Computed values

Sr2TiSnO6 (space group Pmm2)
functional: r2SCAN
volume: 12.8 Å³ per atom

AgZr (space group R$\bar{3}$m)
functional: optB88-vdW
remark: doubtful: it includes the strain energy of another functional's geometry
formation energy: 0.07 eV per atom